With r2SCAN+rVV10, we obtain for Cl<sub>6</sub>LiRuTl (#149) a nearest neighbours (Ru–Cl) of 2.34 Å, a nearest neighbours (Li–Cl) of 2.50 Å and a nearest neighbours (Tl–Cl) of 3.07 Å.
Calculations on RhPt6Au (P4/mmm) with r2SCAN yield a mean Bader basin volume (Rh) of 13.3 Å³, a mean Bader basin volume (Pt) of 15.8 Å³ and a mean Bader basin volume (Au) of 15.6 Å³.